{"compound": "fcc copper (111) surface with 7.9 fluorine atoms per square nanometer, deposited at random sites and annealed", "system": "averaged over 2 configurations, surface cell area 89 Å²", "method": "DFT (r2SCAN)", "remark": "not checked against measurements", "fraction of reflected electrons with conserved in-plane wavevector": 0.56, "interband share of electron reflection": 0.00}
{"compound": "face-centred cubic rhodium (110) surface carrying one fluorine adatom per surface cell", "system": "slab cell with in-plane area A = 123 Å^2", "method": "DFT (r2SCAN)", "remark": "not checked against measurements", "fraction of reflected electrons with conserved in-plane wavevector": 0.87, "interband share of electron reflection": 0.29}
{"compound": "hcp Ru(10-10) with one adsorbed H atom per cell", "system": "cut with its top layer 0.78 Å above the next, 92 Å² surface cell", "method": "DFT (r2SCAN)", "remark": "not checked against measurements", "fraction of reflected electrons with conserved in-plane wavevector": 0.87, "interband share of electron reflection": 0.52}
{"compound": "bcc W(100) slab with one H adsorbate atom per surface supercell", "system": "slab cell with in-plane area A = 161 Å^2", "method": "DFT (r2SCAN)", "remark": "not checked against measurements; the bare face reconstructs in this cell", "fraction of reflected electrons with conserved in-plane wavevector": 0.83, "interband share of electron reflection": 0.29}
{"compound": "bcc Mo(110) roughened by 0.5 monolayer of its own atoms on random lattice sites", "system": "averaged over 2 configurations, surface cell area 112 Å²", "method": "DFT (r2SCAN)", "remark": "not checked against measurements", "fraction of reflected electrons with conserved in-plane wavevector": 0.30, "interband share of electron reflection": 0.44}